Calculated properties

Q: What does Stillinger-Weber (force field) give for ZnCdSe2 (space group Pmn21)?
A: The energy of mixing from ZnSe and CdSe in the P42/mnm structure is 19.36 meV/atom.